Calculated properties

| crystal | system | functional | remark | infrared intensity (per cell, summed over both in-plane directions) [km/mol] |
|---|---|---|---|---|
| OH-terminated α-cristobalite SiO2(101) with 4.9 single Si-OH groups per nm² | band of the C-C stretch of CH bonded to two C and Ru (the lower in wavenumber of 2 such; one mode per cell) at the reacting site after the step O-H* + RuCp2 → O-Ru(C5H5)* + CpH, supercell cross-section 1.6 nm² | GGA-PBEsol | not checked against measurements; the product may have lower forms; rough, from few k-points | 1.6 |